{"compound": "Cu2O(100) with 5.6 bridging OH per 100 Å² (model for the native oxide on copper)", "system": "reaction Hf(NMe2)4 → Hf(NMe2)3* + NMe2* (Hf(NMe2)4 = tetrakis(dimethylamido)hafnium) at a full inhibitor layer of 3-hexyne (bound by hexyne + H* → C6H11*; 2.8 per nm²), less one molecule per cell,, 10 Pa gas pressure, 1.43 nm² cell", "method": "transition-state theory on HSE06-D3(BJ)//r²SCAN+rVV10", "remark": "not checked against measurements; a product has no bond to the surface, and might desorb; an unconfirmed saddle; the product can fall back, so it assumes a further step that takes 1 s; with estimated vibrations", "log₁₀ of the net reaction rate per surface site (s⁻¹) at 150 °C, side reactions ignored": -13.4, "log₁₀ of the net reaction rate per surface site (s⁻¹) at 250 °C, side reactions ignored": -14.1, "log₁₀ of the net reaction rate per surface site (s⁻¹) at 350 °C, side reactions ignored": -15.0}
{"compound": "amorphous InGaZnO4", "system": "In atom (bonded to 5 O; 3.88 Å from the defect) at an O vacancy (charge 0; the missing O was bonded to 1 Ga and 3 Zn; nearest metals Zn at 1.7 Å, Zn at 1.8 Å, Ga at 1.8 Å, Zn at 2.6 Å and In at 3.4 Å)", "method": "DFT (r2SCAN)", "remark": "not checked against measurements; a learned potential made the glass; with the core hole its sign may differ", "In 1s BE shift (initial state only) vs. mean In BE of the defect-free film [eV]": 0.35, "initial-state In 1s core-level shift (CLS) from the same atom's binding energy in the pristine structure [eV]": 0.04}
{"compound": "non-crystalline In–Ga–Zn oxide with [In]:[Ga]:[Zn] = 5:1:3", "system": "O atom (bonded to 2 In and 2 Zn at 1.86 to 2.28 Å), pristine, quenched model 1", "method": "r²SCAN with semicore states", "remark": "such values missed their lab check; a learned potential made the glass", "C_Q (e²qQ/h) of ¹⁷O [MHz]": 3.42}
{"compound": "P21/c HfO2 with 6.25% of the cations replaced by Y, charge-balanced by O vacancies at 1.56% site concentration", "system": "epitaxially strained to the (001) plane of the polar phase at +1% biaxial strain, in its own lowest-energy orientation, single Hf30Y2O63 SQS", "method": "r²SCAN+rVV10", "remark": "not checked against measurements", "shortest pseudocubic lattice parameter [Å]": 5.085, "intermediate edge length of the pseudocubic cell [Å]": 5.226, "longest pseudocubic lattice parameter [Å]": 5.297}